First-principles data

Task: estimate the MACE-MPA-0 (machine-learned potential) result for Ir4GeSi in R-3m.
Answer: formation energy -0.28 eV/atom

Q: What does r2SCAN meta-GGA give for WNbHfC3 in P3m1, no. 156?
A: The formation energy is -0.59 eV/atom.